DFT results

With r²SCAN+rVV10, we obtain for Rb5Ti24Cl29 (C2/m, #12) a surface energy weighted by Wulff facet area fractions of 0.26 J/m^2, a relative area of the most exposed facet family in the Wulff construction of 75 %, a Wulff shape flatness of 5.7, an elongation of the Wulff polyhedron of 1.11 and a formation energy at a particle size of 5 nm of -1.492 eV/atom.
Calculations on Hf3C2Te (P6_3/mmc, #194) with DFT-r2SCAN yield a surface energy weighted by Wulff facet area fractions of 1.18 J/m^2, a relative area of the most exposed facet family in the Wulff construction of 51 %, a Wulff shape flatness of 2.3, an elongation of the Wulff polyhedron of 1, an equilibrium morphology sphericity of 0.81 and a formation energy at a particle size of 5 nm of -0.800 eV/atom.
With vdW-DF-cx, we obtain for TiAsTe4 (Cm, #8) a surface energy weighted by Wulff facet area fractions of 0.39 J/m^2, a relative area of the most exposed facet family in the Wulff construction of 38 %, a Wulff shape flatness of 1.76, an elongation of the Wulff polyhedron of 1.49, an equilibrium morphology sphericity of 0.83 and a formation energy at a particle size of 5 nm of -0.263 eV/atom.
Calculations on AlZr2SiTe2 (P-4m2) with DFT-r2SCAN yield a surface energy weighted by Wulff facet area fractions of 0.41 J/m^2, a relative area of the most exposed facet family in the Wulff construction of 72 %, a Wulff shape flatness of 5.84, an elongation of the Wulff polyhedron of 1, an equilibrium morphology sphericity of 0.59 and a formation energy at a particle size of 5 nm of -0.685 eV/atom.
Calculations on Ba3GeO (Pnma) with r²SCAN+rVV10 yield a surface energy weighted by Wulff facet area fractions of 0.61 J/m^2, a relative area of the most exposed facet family in the Wulff construction of 62 %, a Wulff shape flatness of 1.02, an elongation of the Wulff polyhedron of 1.04, an equilibrium morphology sphericity of 0.92 and a formation energy at a particle size of 5 nm of -1.412 eV/atom.
With r²SCAN+rVV10, we obtain for RbY3Te8 (P2_1/c, #14) a surface energy weighted by Wulff facet area fractions of 0.41 J/m^2, a relative area of the most exposed facet family in the Wulff construction of 42 %, a Wulff shape flatness of 1.82, an elongation of the Wulff polyhedron of 1, an equilibrium morphology sphericity of 0.87 and a formation energy at a particle size of 5 nm of -1.157 eV/atom.
Calculations on Li3Ti6B14 (R-3m, #166) with DFT-r2SCAN yield a surface energy weighted by Wulff facet area fractions of 0.89 J/m^2, a relative area of the most exposed facet family in the Wulff construction of 81 %, a Wulff shape flatness of 8.83 and an elongation of the Wulff polyhedron of 1.
With DFT-PBEsol, we obtain for La3Sc2Ga3O12 (Ia-3d) a surface energy weighted by Wulff facet area fractions of 1.33 J/m^2, a Wulff shape flatness of 1, an elongation of the Wulff polyhedron of 1 and a formation energy at a particle size of 5 nm of -2.882 eV/atom.
Calculations on Nb5Tl2Te2 (I4/mmm, #139) with DFT-PBEsol yield a surface energy weighted by Wulff facet area fractions of 0.42 J/m^2, a relative area of the most exposed facet family in the Wulff construction of 71 %, a Wulff shape flatness of 4.8, an elongation of the Wulff polyhedron of 1 and a formation energy at a particle size of 5 nm of -0.044 eV/atom.
With r²SCAN+rVV10, we obtain for RbY7Te20 (C2/c) a surface energy weighted by Wulff facet area fractions of 0.33 J/m^2 and a Wulff shape flatness of 2.6.
With r²SCAN+rVV10, we obtain for KGaTe2 (I4/mcm, #140) a surface energy weighted by Wulff facet area fractions of 0.35 J/m^2, a relative area of the most exposed facet family in the Wulff construction of 46 %, a Wulff shape flatness of 1, an elongation of the Wulff polyhedron of 1.46, an equilibrium morphology sphericity of 0.95 and a formation energy at a particle size of 5 nm of -0.752 eV/atom.
With r²SCAN+rVV10, we obtain for CsBe6Si9P15 (C2/m) a surface energy weighted by Wulff facet area fractions of 0.71 J/m^2, a relative area of the most exposed facet family in the Wulff construction of 64 %, a Wulff shape flatness of 3.33, an elongation of the Wulff polyhedron of 1.07, an equilibrium morphology sphericity of 0.70 and a formation energy at a particle size of 5 nm of -0.289 eV/atom.
With r²SCAN+U, we obtain for FeGaO3 (C2/m, #12) a surface energy weighted by Wulff facet area fractions of 0.92 J/m^2, a relative area of the most exposed facet family in the Wulff construction of 42 %, a Wulff shape flatness of 1.5, an elongation of the Wulff polyhedron of 1.28, an equilibrium morphology sphericity of 0.83 and a formation energy at a particle size of 5 nm of -1.830 eV/atom.
Calculations on CsSc2AsSe2 (P6_3/mmc, #194) with r²SCAN+rVV10 yield a surface energy weighted by Wulff facet area fractions of 0.67 J/m^2, a relative area of the most exposed facet family in the Wulff construction of 34 %, a Wulff shape flatness of 1.13, an elongation of the Wulff polyhedron of 1, an equilibrium morphology sphericity of 0.91 and a formation energy at a particle size of 5 nm of -1.627 eV/atom.
With r²SCAN+rVV10, we obtain for Cs2HgSnS4 (C2/m, #12) a surface energy weighted by Wulff facet area fractions of 0.19 J/m^2, a relative area of the most exposed facet family in the Wulff construction of 35 %, a Wulff shape flatness of 1.02, an elongation of the Wulff polyhedron of 1.65, an equilibrium morphology sphericity of 0.86 and a formation energy at a particle size of 5 nm of -0.821 eV/atom.
Calculations on Cs2CuAl4Si2 (I4/mmm) with r²SCAN+rVV10 yield a surface energy weighted by Wulff facet area fractions of 0.24 J/m^2, a relative area of the most exposed facet family in the Wulff construction of 75 %, a Wulff shape flatness of 5.57, an elongation of the Wulff polyhedron of 1, an equilibrium morphology sphericity of 0.58 and a formation energy at a particle size of 5 nm of -0.074 eV/atom.